Formula  Space group  Functional  Shear modulus (Hill average) [GPa]  Young's modulus (Hill average) [GPa]  Highest zone-centre vibration of the computed cell [cm⁻¹]  Energy of mixing from Co2P and Co2As in the Pnma structure [meV/atom]
Co8As3P  Pm  PET-OMat-S (machine-learned potential)  54.34  146.9  420.6  0.607